Simulation summary

[DFT (PBE)] (110) germanium surface (Ia-3), 7.3 Å thick hydrogen-passivated film: ionization energy = 4.46 eV
[DFT (PBE)] InGaNAs, (11-20) film, ~8 Å thick, indexed on the ordered crystal's axes, outermost As replaced by P: ionization energy = 5.23 eV